DFT results

| Formula | Symmetry | System | Theory | Remark | Result |
|---|---|---|---|---|---|
| an isolated pair of neutral Cl and Rh atoms | - | lowest electronic state found, spin-unrestricted | scalar-relativistic r2SCAN | - | expectation value of S² at a separation of 0.25 Å 2.02; expectation value of S² at a separation of 0.3 Å 6.02; expectation value of S² at a separation of 0.35 Å 2.20; expectation value of S² at a separation of 0.4 Å 0.00; expectation value of S² at a separation of 0.45 Å 0.00; expectation value of S² at a separation of 0.5 Å 0.00 |
| amorphous phase of Sc2O3 | - | reaction Sc-O + H2O → Sc-OH + H-O of one molecule with one Sc-O bond, at one 2.11 Å bond picked for a low transition state and for a low product, with the attacked Sc bonded to 6 O, and the leaving O to 4 Sc at angles of 101°, 104° and 113° to the bond | rev-vdW-DF2 on r2SCAN+rVV10 geometries | not checked against measurements; a learned potential made the glass; the search is unsure in glasses with a metal | ΔE(free molecule + empty glass → pre-reaction complex) -0.54 eV |
| InGaZnO4 | P2/m, No. 10 | Se-on-O substitution, cation-ordered structure, O site coordinated by 1 Ga + 3 In, average distance 2.15 Å, total magnetic moment 1 μB for q = +3 and 0 μB for q = +2, metastable configuration for q = +2 | DD-r2SCAN | it has rearranged away from the named sites; one charge is never the lowest (negative U); an unsure charge correction | offset ΔQ of the potential energy curve minima for charge states +3 and +2 8.71 amu^½ Å; peak atomic displacement for the +3/+2 charge-state pair 0.78 angstrom |
| fluorine incorporated in place of oxygen in an amorphous Ga-Zn-O network (Ga-to-Zn ratio of 1 to 1) | - | at an O site with original bond lengths of 1.80 and 1.83 Å (Ga–O) and 1.95 Å (Zn–O) | HSE06 | a learned potential made the glass; not checked against measurements; one site in one model | transition level ε(1+/1−) measured down from the CBM -0.43 eV |
| LaCu4P3 | P4/nmm, No. 129 | r2SCAN lattice parameters and atomic positions | LAK | - | ⟨v_F⟩ 5.97 ×10⁵ m/s |
| scission of surface-bound Mo(C6H6)2 into surface-bound Mo(C6H6) and C6H6 on Mo(110) | - | - | harmonic transition-state theory on rev-vdW-DF2 | this method missed its lab check on barriers; the path may rise further; only an estimate, as no saddle converged | log10 of the forward rate coefficient in s⁻¹ at 200 °C 11.4; log10 of the forward rate coefficient in s⁻¹ at 300 °C 11.5; log10 of the forward rate coefficient in s⁻¹ at 400 °C 11.6; log₁₀(k_−1/s⁻¹), reverse step, per site with θ = 1 for each reacting adsorbate, T = 300 °C -18.0; log10 of the reaction probability per gas-surface collision at 300 °C 0.0 |
| F_O in the TaN(001)/a-Al2O3/TaN(001) stack with 4.8 excess O per nm² | - | amorphous Al2O3 region, 8.9 Å away from the last atomic plane of the electrode at interface 1, bonded to 3×Al, 8.0×10¹³ cm⁻² | LAK | one site in one model | charge state adopted at the electrode's Fermi energy 1 e; Bader electrons gained by the electrode from the defect 0.40; Bader effective charge of the F atom (negative = electrons gained) -0.95 e |
| Ru | P63/mmc | jump of one solute Pd atom into a neighboring Ru vacancy, 2.64 Å jump with fractional vector 0.33, 0.67, 0.5 | PBEsol | not checked against measurements | migration barrier 2.03 eV |